Calculated properties

Compound & Symmetry & System & Functional & Result \\
\hline
BeCu2SnSe4 & I-4 & Pb substituting for Sn, 1 in 4 & r2SCAN & energy of substitution 0.57 eV \\
BaBiCdF & - & slab model of the (100) surface, thickness: approx. 9 Å, indexing: ordered cell & HLE16 & electron affinity (EA) 2.64 eV \\